First-principles data

Q: What does DFT (r2SCAN) give for the potassium copper protactinium sulfide KCuPaS4 [P21/m, No. 11]?
A: The mean atomic volume is 23 A^3/atom.

Task: estimate the r2SCAN+U result for CrHPO3·2H2O [P212121, No. 19].
Answer: distance to the convex hull 49 meV per atom and mass density 2.40 g cm⁻³

Q: What does DFT (r2SCAN) give for LaNiIrAs2 [P4/nmm]?
A: The mean atomic volume is 18 A^3/atom.

Task: estimate the DFT (r2SCAN) result for ZrPdCu2 intermetallic [Cmcm, No. 63].
Answer: Fermi-level density of states 0.44 per eV per atom

Q: What does DFT (r2SCAN) give for Sr2EuB2O6 [C2/m, No. 12]?
A: The closest B–O contact distance is 1.37 Å, the closest Eu–O contact distance is 2.43 Å and the closest Sr–O contact distance is 2.59 Å.

Q: What does r2SCAN+rVV10 give for BaB2Se4 [Cc, No. 9]?
A: The C11 is 48.0 GPa, the C12 is 23.2 GPa, the C13 is 25.3 GPa, the C22 is 50.2 GPa, the C23 is 23.1 GPa and the C33 is 71.6 GPa.

Task: estimate the DFT (r2SCAN) result for the barium cadmium ruthenium oxide Ba4CdRu3O12 [C2/m, No. 12].
Answer: ΘCW -162 K

Q: What does DFT (r2SCAN) give for LaNiIn4 intermetallic [Cmcm, No. 63]?
A: The Im ε_inter at ħω = 0.5 eV is 81, the Im ε_inter at ħω = 0.75 eV is 51, the Im ε_inter at ħω = 1 eV is 41, the Im ε_inter at ħω = 1.25 eV is 35, the Im ε_inter at ħω = 1.5 eV is 32 and the Im ε_inter at ħω = 2 eV is 22.

Q: What does DFT (r2SCAN) give for BaZrN2 [P4/nmm]?
A: The B0 is 108 GPa.

Q: What does r2SCAN with spin–orbit coupling give for MgMnP2O7 [C2]?
A: The MCA constant is 0.019 MJ/m³ and the magnetic anisotropy ΔE is 0.014 meV per magnetic atom.

Q: What does DFT (r2SCAN) give for IrSiS [P21/c]?
A: The number of 5d electrons per iridium atom in filled states is 7.9, the mean energy of the filled iridium 5d states measured from the valence band edge is -2.95 eV, the number of 3p electrons per silicon atom in filled states is 2.5, the mean energy of the filled silicon 3p states measured from the valence band edge is -3.77 eV, the number of 3p electrons per sulfur atom in filled states is 4.5 and the mean energy of the filled sulfur 3p states measured from the valence band edge is -4.23 eV.

Task: estimate the DFT (r2SCAN) result for the sodium manganese scandium selenide Na2MnScSe4 [P2/m, No. 10].
Answer: formation energy from the elements -1.4 eV atom⁻¹